First-principles data

crystal & space group & system & method & remark & energy relative to the Cm ordering [meV atom⁻¹] \\
\hline
orthorhombic WMoN$_{2}$ & Pmma & - & PET-OMAD-S (machine-learned potential) & doubtful: the cells may differ in a second way, such as a distortion that only some of them made, so their differences needn't come from the stated change & 11.63 \\
triclinic Nb$_{4}$As$_{3}$P & P1 & P1 order with 50% unlike pairs & r²SCAN+D3(BJ)-ATM & doubtful: it includes the strain energy of another functional's geometry & 5.135 \\
GaAlAs2 & Pmn21 & - & RPBE & doubtful: it includes the strain energy of another functional's geometry & -0.308 \\